Computed values

When a defect pair of copper in an interstitial position and substitutional carbon on the oxygen site in monoclinic HfO<sub>2</sub> in P2<sub>1</sub>/c, #14 (charge 0, spin 1/2, on the O site with 4 Hf at a mean 2.20 Å, about C1 symmetry, nucleus: O with 3 Hf at 2.04 to 2.14 Å, 2.65 Å from the atom with the most spin) is calculated with r2SCAN on HSE06 geometries (remark: in a test radical the isotropic part was over 25% off the all-electron value), the ¹⁷O Fermi contact term is -11.2 MHz and the anisotropic part b of the ¹⁷O hyperfine interaction (A∥ = a<sub>iso</sub> + 2b) is -5.38 MHz. When a defect pair of substitutional germanium on the aluminum site and substitutional chlorine on the oxygen site in alpha-Al<sub>2</sub>O<sub>3</sub> (charge -1, spin 1/2, about C1 symmetry, nucleus: O with 4 Al at 1.86 to 1.99 Å, 2.81 Å from the atom with the most spin) is calculated with DFT-HSE06, the ¹⁷O Fermi contact term is -55.4 MHz, the anisotropic part b of the ¹⁷O hyperfine interaction (A∥ = a<sub>iso</sub> + 2b) is -5.37 MHz, the ¹⁷O C<sub>Q</sub> is 2.30 MHz, the nuclear quadrupole coupling asymmetry η is 0.30, the integrated spin magnetization in the atom's Voronoi volume is 0.049 electrons and the s-orbital spin population in the atom's PAW sphere is 0.006 electrons.